Computed values

Calculations on an In atom (neighbours O at 2.07, 2.15, 2.16, 2.24 and 2.38 Å; nearest metal Zn at 3.00 Å; 4.3 Å from the defect) at an O vacancy (charge +1; the missing O was bonded to 3 In and 1 Zn; nearest metals In at 2.1 Å, Zn at 2.2 Å, In at 2.6 Å, In at 3.1 Å and In at 3.3 Å) in amorphous InGaZnO4 (cooled at 3 K/ps) with HSE06 on r2SCAN geometries (remark: a learned potential made the glass; it may ionize in a larger cell; this form is never the stable one in HSE06) yield a Ns↑ − Ns↓ in the atom's PAW sphere of 0.008 electrons, a p spin population ρp inside the atom's PAW sphere of 0.000 electrons and an on-site d spin population (PAW sphere) of 0.001 electrons.